DFT results

Calculations on diffusion of the substitutional Ta–V_Al complex along the [1-10]-axis Σ3 (111) symmetric tilt grain boundary of IrAl (CsCl type) with DFT-r2SCAN (remark: not checked against measurements) yield a segregation energy from the same defect in bulk IrAl (negative if bound) of -0.35 eV.